Simulation summary

AlGa2In (space group No. 123) by r²SCAN → nearest neighbours (Ga–Al) 2.83 Å, nearest neighbours (In–In) 3.03 Å